First-principles data

At the r2SCAN+rVV10 level, Sr-doped monoclinic ZrO$_{2}$ (P21/c) with Sr on 3.12% of cation sites and charge-compensating vacancies on 1.56% of O sites (in-plane cell vectors of the polar phase's (001) plane scaled by 0% biaxial strain, own orientation of lowest energy, one special quasi-random Zr$_{31}$SrO$_{63}$ cell) shows a Q$_{Bader}$(Sr), mean of 1.59 e, a Q$_{Bader}$(Zr), mean of 2.68 e and a Q$_{Bader}$(O), mean of -1.34 e. At the r2SCAN+rVV10 level, antipolar o-HfO$_{2}$ (Pbca) with 3.12% Sr cation substitution compensated by 1.56% vacancies on the O sublattice (in-plane cell vectors of the polar phase's (111) plane scaled by -3% biaxial strain, own orientation of lowest energy, one special quasi-random Hf$_{31}$SrO$_{63}$ cell) shows a Q$_{Bader}$(Sr), mean of 1.58 e, a Q$_{Bader}$(Hf), mean of 2.72 e and a Q$_{Bader}$(O), mean of -1.36 e.